Computed values

ordered Al0.75In0.25 (R-3m), neutral aluminum vacancy, In-rich chemical potentials, 36 atoms per supercell, biaxial ε_∥ = -1.5% in (111)
functional: DFT-r2SCAN
remark: doubtful: it includes the strain energy of another functional's geometry
formation energy: 0.16 eV

rutile iridium(IV) oxide, neutral oxygen vacancy, 24-atom supercell, O-rich conditions
functional: DFT-r2SCAN
formation energy: 3.75 eV

ordered VMo4Ge1.5Si1.5 (C2), neutral germanium antisite on the silicon site (next to 2 Ge and 8 Mo), 32-atom host supercell, chemical potentials taken from the elemental phases
functional: r²SCAN+rVV10
remark: doubtful: it includes the strain energy of another functional's geometry
formation energy: 0.78 eV

aluminium antimonide, neutral native aluminum interstitial, 32-atom supercell, Sb-rich conditions
functional: DFT-PBEsol
formation energy: 2.46 eV